{"compound": "HfB₂", "space_group": "P6/mmm", "system": "interstitial vanadium diffusion", "method": "PBEsol on r2SCAN geometries", "remark": "not checked against measurements; may not be converged with the cell's size", "solution energy at the highest saddle point, relative to bulk V [eV]": 12.16}
{"compound": "TiB₂", "space_group": "P6/mmm", "system": "Znᵢ diffusion", "method": "optB86b-vdW on r2SCAN geometries", "remark": "not checked against measurements; may not be converged with the cell's size", "solution energy at the highest saddle point, relative to bulk Zn [eV]": 10.55}